DFT results

a learned potential, at 300 K with vibrations, on a structure that the potential relaxed and DFT didn't predicts that cubic Ni<sub>2</sub>HgIn [Fm-3m, cubic] has a vibrationally corrected equilibrium volume at 300 K (machine learning interatomic potential) of 15.09 Å^3/atom. r²SCAN+rVV10 gives monoclinic Mg<sub>4</sub>SbBr<sub>5</sub> [C2/m, monoclinic] a density ρ of 3.84 g cm⁻³, a decomposition energy (negative if stable) of 94 meV atom⁻¹ and an atomisation energy per atom of 3.06 eV atom⁻¹. DFT-PBE gives tetragonal TiNi<sub>2</sub>Zn<sub>2</sub> [I4/mmm, tetragonal] an E<sub>f</sub> of -0.33 eV atom⁻¹. DFT (r2SCAN) gives monoclinic CaB<sub>3</sub>O<sub>5</sub>F [P2<sub>1</sub>, monoclinic] an E<sub>f</sub> of -2.86 eV atom⁻¹.